Task: estimate the PBEsol+D3 result for Ba2SrSi3O9 (space group R-3m) (remark: doubtful: it includes the strain energy of another functional's geometry).
Answer: enthalpy of formation -3.14 eV/atom

Q: What does PET-MAD-S 1.6 (machine-learned potential) give for In4SbTe3 (space group I4/mmm)?
A: The mean atomic volume is 29.6 Å³/atom.

Task: estimate the r2SCAN+D3(BJ)-ATM result for neutral P_As in In2GaP2As (space group Cm) (36-atom supercell, referenced to the pure elements).
Answer: formation energy -0.05 eV

Task: estimate the v2-sregTM result for MoMnFeAl (space group P4mm).
Answer: density of electronic states g(E) within roughly 0.4 eV on either side of the Fermi level 0.522 states/eV per atom

Task: estimate the r2SCAN50 result for neutral V_O (site 7 of 8) in NiTeO2 (space group P1) (simulation box of 32 atoms).
Answer: computed largest gap near EF 3.667 eV, computed E_LUMO − E_HOMO 3.667 eV, total magnetic moment per cell 0.000 Bohr magnetons and maximum local spin moment 1.767 Bohr magnetons

Task: estimate the r²SCAN result for Ga2AlPAs2 (space group Cm).
Answer: lattice parameter a 6.854 angstrom, lattice constant b 11.88 angstrom and lattice parameter c 3.959 angstrom

Task: estimate the WC result for Nb2TiC3(010) surface (space group C2/m) (film thickness 9.3 Å).
Answer: computed energy band gap 0.00 eV

Task: estimate the GW (G0W0@HSE06) result for Ti_Zr (site 2 of 2) in CaZrGeO5 (space group P-1) (1 out of 4).
Answer: computed largest gap near EF 6.177 eV and computed E_LUMO − E_HOMO 6.177 eV

Task: estimate the PET-OMat-S (machine-learned potential) result for BaPt (space group P63/mmc).
Answer: enthalpy of formation -0.74 eV/atom

Q: What does PBEsol give for the (100) surface of LiMgBN2 (space group I-4m2) (11.3 Å film)?
A: The VBM depth below vacuum is 4.84 eV.

Q: What does rVV10 give for Cl_Te (site 3 of 4) in Mo3VS4Te4 (space group Pm) (1 out of 8)?
A: The density of electronic states g(E) within roughly 0.4 eV on either side of the Fermi level is 0.540 states/eV per atom.

Task: estimate the r2SCAN+rVV10 result for CaMgNi2In4(010) surface (space group Amm2) (film thickness 6.3 Å).
Answer: density of electronic states g(E) within roughly 0.2 eV on either side of the Fermi level 0.589 states/eV per atom

Task: estimate the SOGGA result for Zr_Sc in Sc3RhGa3Si2 (space group P31m) (1 out of 9).
Answer: density of electronic states g(E) within roughly 0.4 eV on either side of the Fermi level 0.365 states/eV per atom

Q: What does BEEF-vdW give for Sc4CoPd2Zn (space group R-3m)?
A: The density of electronic states g(E) within roughly 0.4 eV on either side of the Fermi level is 0.714 states/eV per atom.

Q: What does HSE06 give for ordered In0.5Al0.5N(010) surface (space group Pna2_1) (film thickness 16.6 Å)?
A: The mean nearest-neighbor separation is 1.927 angstrom, the vertical distance between the film's topmost and bottommost nuclei is 15.19 angstrom and the separation of the closest pair of atoms is 1.779 angstrom.

Task: estimate the r²SCAN result for neutral V_Nb in Cu3NbS3Se (space group R3m) (simulation box of 32 atoms).
Answer: total magnetic moment per cell 1 Bohr magnetons and maximum local spin moment 0.145 Bohr magnetons

Task: estimate the PBEsol result for Sr2PbSnO (space group P4/mmm).
Answer: compression modulus 52 GPa

Q: What does PBEsol give for V2Pd2C(10-11) surface (space group R-3m) (film thickness 7.3 Å)?
A: The work function is 4.41 eV.

Q: What does r²SCAN give for ScTiCu4GaAl (space group P4/mmm)?
A: The lattice parameter a is 4.259 angstrom and the lattice parameter c is 6.125 angstrom.

Q: What does r²SCAN give for Ta2C(11-20) surface (space group P-31m) (film thickness 10.7 Å)?
A: The work function is 3.66 eV.

Task: estimate the r²SCAN result for ordered Mg2Si0.5Ge0.5 (space group P4/mmm).
Answer: θD from elastic constants 524.9 K

Task: estimate the r²SCAN result for Sr2AlBiO6 (space group I4/m).
Answer: enthalpy of formation -2.49 eV/atom

Q: What does PBEsol give for Co3Ga (space group Pm-3m)?
A: The density of electronic states g(E) within roughly 0.4 eV on either side of the Fermi level is 1.487 states/eV per atom, the spin polarisation near the Fermi level is -71.23 %, the maximum local spin moment is 1.335 Bohr magnetons, the magnetocrystalline anisotropy energy E_MCA (positive favors an easy axis) is 0.000 meV per atom, the Ku is 0.000 MJ/m³ and the μ_orb of the most magnetic element is 0.084 Bohr magnetons.

Q: What does PET-OMAD-S (machine-learned potential) give for La2Y2Hf3 (space group Amm2)?
A: The mean atomic volume is 26.9 Å³/atom.

Task: estimate the PBEsol result for CoCu3Al2 (space group C2/m).
Answer: mean atomic volume 12.4 Å³/atom

Q: What does r²SCAN give for a neutral Cd-on-Te antisite (site 3 of 6) in Cd4SeTe3 (space group Pm) (32-atom cell)?
A: The mean outward relaxation of the nearest neighbours around the defect is -0.004 angstrom and the largest host-atom relaxation distance is 0.270 angstrom.

Task: estimate the PET-OMat-S (machine-learned potential) result for a neutral Zn vacancy in Hg3ZnS4 (space group P-43m) (32-atom cell, from the pure elements).
Answer: formation energy 3.49 eV

Task: estimate the PBEsol result for AgCuAl2S4 (space group I-42m).
Answer: conduction-band effective mass 0.21 m₀

Q: What does HSE06 give for AgGaS2 (space group P3m1)?
A: The G_VRH is 18.84 GPa, the polycrystalline Young's modulus (Hill) is 52.31 GPa, the C11 is 102.0 GPa, the C12 is 71.39 GPa, the C13 is 47.39 GPa and the C33 is 176.0 GPa.
Measurements on AgGaS2 (I-42d) find a shear modulus of 19 GPa and a Young's modulus of 52 GPa.

Q: What does HSE06 give for O_C (site 1 of 3) in TiHfCN (space group P4mm) (1 out of 12)?
A: The substitution energy E_sub is -3.29 eV.

Q: What does PET-OMAD-S (machine-learned potential) give for LaPdZnGe2(100) surface (space group I-4m2) (film thickness 8.4 Å)?
A: The surface energy σ is 1.08 J/m2.

Task: estimate the PBEsol result for neutral V_K in K2RuF6 (space group P-3m1) (simulation box of 27 atoms).
Answer: density of electronic states g(E) within roughly 0.4 eV on either side of the Fermi level 0.463 states/eV per atom, spin polarisation near the Fermi level -99.89 %, total magnetic moment per cell 7 Bohr magnetons and maximum local spin moment 1.410 Bohr magnetons